DFT (r2SCAN) predicts that CrMnCoSi (No. 216) (remark: doubtful: the run may have ended in a false, metastable or unconverged electronic or spin state) has an atomic volume of 12.4 Å³ per atom.

DFT-PBEsol gives Rb₂NbSeBrCl₄ (No. 107) an orientationally averaged electronic relative permittivity εr,∞ of 3.858 and an orientationally averaged refractive index in the long-wavelength limit of 1.964.

r2SCAN-L predicts that Cu₂HfP₂ (No. 164) (at 8 GPa) has an atomic volume of 14.5 Å³ per atom.

DFT (r2SCAN) gives ZrSnO4 (P212121) a mean interatomic distance between tin and its 7 nearest neighbouring atoms of 2.144 Å.

DFT-PBEsol predicts that TaVWRu (P4mm) (-4.5% uniaxial strain along [110]) has a lowest Γ-point phonon frequency excluding acoustic modes (imaginary reported as negative) of 106.7 cm⁻¹.

optB88-vdW gives ordered In₀.₆Ga₀.₄P₀.₈Sb₀.₂ (No. 160) (+1.6% isotropic strain within the (0001) plane) an E(ε) − E(0) of 4.615 meV per atom and a direction-averaged in-plane stress σip (positive for tension) of 1.792 GPa.

PET-OMAD-S+D3(BJ) (machine-learned potential) predicts that K₄ZnSb₂ (No. 166) has a C44 of 2.62 GPa, a Poisson's ratio νH in the Hill approximation of 0.358, an isotropic aggregate VP of 2.771 km s⁻¹, an isotropic aggregate VS of 1.303 km s⁻¹ and a Debye temperature ΘD from the average sound velocity of 129.4 K.

DFT (r2SCAN) gives Al₅C₃N (No. 186) (uniaxial [112̄0] strain of -1%) a low-frequency dielectric constant of 13.8.

DFT-PBEsol gives LuBi2O4Cl (P4/mmm) (on the lattice of SmBi2O4Cl) an average nearest-neighbor distance of 2.395 Å and an average distance from the Lu site to its 8 nearest neighbors of 2.352 Å.

DFT (LDA) gives NbAgNi₄ (No. 216) a density of electronic states g(E) within roughly 0.2 eV on either side of the Fermi level of 0.643 states/eV per atom.

WC gives CaAg₂Te₂ (No. 164) a lowest Γ-point phonon frequency excluding acoustic modes (imaginary reported as negative) of 46.63 cm⁻¹.

r2SCAN0 predicts that BaMgBO3F (P-6) has a calculated min. direct gap of 7.899 eV.